| Crystal | Symmetry | Case | Method | Remark | PAW-sphere p spin population of the atom [electrons] |
|---|---|---|---|---|---|
| monoclinic hafnia | - | hafnium-site lanthanum complexed with hafnium-site lanthanum, charge -1, spin 1/2, about C1 symmetry, nucleus: O with 2 Hf at 2.15 to 2.16 Å and 1 La at 2.54 Å, with the most spin | hybrid DFT (HSE06) | this charge is never the stable one | 0.658 |
| monoclinic zirconium dioxide | P2<sub>1</sub>/c | zirconium-site gold, charge 0, spin 1/2, about C1 symmetry, nucleus: O with 3 Zr at 2.08 to 2.18 Å and 1 O at 2.38 Å, 2.38 Å from the atom with the most spin | hybrid DFT (HSE06) | this charge is never the stable one | 0.148 |
| beta-gallium(III) oxide | C2/m | gallium-site palladium, charge 0, spin 1/2, on the Ga site with 6 O at a mean 2.00 Å, about C1 symmetry, nucleus: O with 2 Ga at 1.83 to 1.84 Å and 1 Pd at 2.00 Å, 2.0 Å from the atom with the most spin | hybrid DFT (HSE06) | - | 0.004 |